Simulation summary

At the PBEsol on HSE06 geometries level, the point defect Mn_i in elemental silicon (Si) (charge +1, spin 2, about C3v symmetry, nucleus: Si with 4 Si at 2.35 to 2.43 Å and 1 Mn at 2.78 Å, 2.78 Å from the atom with the most spin, mean of 3 alike) (remark: the isotropic part lacks core polarization) shows an isotropic ²⁹Si hyperfine coupling a of -2.25 MHz and an axial ²⁹Si hyperfine coupling b (A∥ = a + 2b) of 0.16 MHz.
At the HSE06 level, B on Si's site next to Ge on Si's site in α-quartz SiO2 (space group P3221) (charge 0, spin 1/2, about C1 symmetry, nucleus: Si with 4 O at 1.61 to 1.62 Å, 3.92 Å from the atom with the most spin) (remark: the isotropic part lacks core polarization) shows an isotropic ²⁹Si hyperfine coupling a of 0.55 MHz and an axial ²⁹Si hyperfine coupling b (A∥ = a + 2b) of -0.24 MHz.
According to PBEsol on HSE06 geometries, Cl_C–V_Si in 4H-carborundum (4H polytype, charge +1, spin 1, on the hexagonal site of Si and the quasi-cubic site of C, about Cs symmetry, nucleus: Si with 4 C at 1.83 to 1.91 Å, 3.18 Å from the atom with the most spin, mean of 2 alike) (remark: the isotropic part lacks core polarization) has an isotropic ²⁹Si hyperfine coupling a of 8.01 MHz and an axial ²⁹Si hyperfine coupling b (A∥ = a + 2b) of -0.24 MHz.
According to DD-PBE0 on HSE06 geometries, O on N's site next to a vacancy of Si in Si2N2O (space group Cmc21) (charge 0, spin 1/2, about C1 symmetry, nucleus: Si with 1 O at 1.62 Å and 3 N at 1.70 to 1.89 Å, 3.08 Å from the atom with the most spin) (remark: the isotropic part lacks core polarization) has an isotropic ²⁹Si hyperfine coupling a of -25.5 MHz and an axial ²⁹Si hyperfine coupling b (A∥ = a + 2b) of -3.39 MHz.
According to r2SCAN on HSE06 geometries, Sb on N's site in beta-Si3N4 (space group P63/m) (charge -3, spin 1/2, on the N site with 3 Si at a mean 1.74 Å, about C1 symmetry, nucleus: Si with 4 N at 1.71 to 1.82 Å, 2.69 Å from the atom with the most spin) (remark: this charge is never the stable one; the isotropic part lacks core polarization) has an isotropic ²⁹Si hyperfine coupling a of -13.1 MHz and an axial ²⁹Si hyperfine coupling b (A∥ = a + 2b) of -5.07 MHz.
At the HSE06 level, P_Si–V_Si in zinc-blende Si0.5Ge0.5 (space group F-43m, cubic) (an ordered alloy, charge 0, spin 1/2, about C1 symmetry, nucleus: Si with 4 Ge at 2.40 to 2.41 Å, 2.4 Å from the atom with the most spin) (remark: the ground state is unsure; the isotropic part lacks core polarization) shows an isotropic ²⁹Si hyperfine coupling a of -8.80 MHz and an axial ²⁹Si hyperfine coupling b (A∥ = a + 2b) of -4.49 MHz.
At the DD-PBE0 on HSE06 geometries level, the point defect Al_Si in hafnium(IV) silicate (HfSiO4) (space group I41/amd, tetragonal) (charge 0, spin 1/2, about Cs symmetry, nucleus: Si with 4 O at 1.62 to 1.63 Å, 3.29 Å from the atom with the most spin) (remark: a lower, rearranged state exists; the isotropic part lacks core polarization) shows an isotropic ²⁹Si hyperfine coupling a of 1.47 MHz and an axial ²⁹Si hyperfine coupling b (A∥ = a + 2b) of -0.34 MHz.